Computed values

We ran ωB97M-V/SMD//B3LYP-D4 with no outer waters on the aqueous equilibrium [Cu(H2O)4]⁺ + C2H3N4⁻ ⇌ [Cu(C2H4N4)(OH)] + 3 H2O (ligand, in any protonation state: 3-amino-1,2,4-triazole) (remark: this method missed its lab check; the method's mean absolute error on like measurements is 8.1 log units) and found that its common logarithm of the equilibrium binding constant at 25 °C is 15.5 and its ΔG° of reaction at 25 °C is -88.4 kJ/mol.